{"compound": "a-InGaZnO4", "system": "O atom (of a hydroxyl; neighbours Ga at 1.96 Å (which has 5 O), Zn at 2.15 Å (5 O), In at 2.63 Å (4 O); H at 0.965 Å; 0.97 Å from the defect) at interstitial H (charge -1; as a hydroxyl; nearest metals Ga at 2.5 Å, Zn at 2.7 Å, In at 3.0 Å, In at 3.2 Å and Zn at 3.6 Å)", "method": "LAK ΔSCF on r2SCAN geometries", "remark": "a learned potential made the glass; metals trap two of the electrons, and in HSE06 such forms are almost never as stable as charge +1; includes a lasting rearrangement of the glass; without the cell's charged background, about 0.2 eV higher per unit of positive charge", "E_B(O 1s) − ⟨E_B(O 1s, defect-free film)⟩ [eV]": 1.86}